DFT results

clean (110) surface of tungsten, reaction MoF6 → MoF5* + F* at a full inhibitor layer of trimethoxy(propyl)silane (bound by Si(nPr)(OMe)3 → SiC5H13O2* + CH2O* + ½ H2; 2.0 per nm²), less one molecule per cell,, supercell area 1.48 nm², p_gas = 10 Pa
functional: transition-state theory on r2SCAN+rVV10
remark: not checked against measurements; from a constrained structure, not a true saddle; other bonds change too; the reference layer relaxed to a lower form; with estimated vibrations
log₁₀ of the Arrhenius prefactor for the surface reaction starting from the adsorbed state, in s⁻¹, at 400 °C: 13.2
base-10 logarithm of the unimolecular rate constant from the adsorbed state in s⁻¹ at 400 °C: 11.9

amorphous SiO2 with 4.1 OH per 100 Å² of surface, reaction O-[C5H13O2Si]* + HfCp2Me2 → O-Hf(C5H5)2Me* + [C5H13O2Si]Me (HfCp2Me2 = bis(cyclopentadienyl)dimethylhafnium) at a full inhibitor layer of trimethoxy(propyl)silane (bound by Si(nPr)(OMe)3 + H* → SiC5H13O2* + CH4O; 2.8 per nm²), less one molecule per cell,, supercell area 1.45 nm², p_gas = 10 Pa
functional: transition-state theory on r2SCAN+rVV10
remark: not checked against measurements; a higher saddle may lie on the way; from a constrained structure, not a true saddle; one patch of a glass that a learned potential made; the slab has a lower form; with estimated vibrations
log₁₀ of the Arrhenius prefactor for the surface reaction starting from the adsorbed state, in s⁻¹, at 250 °C: 10.9
base-10 logarithm of the unimolecular rate constant from the adsorbed state in s⁻¹ at 250 °C: -11.4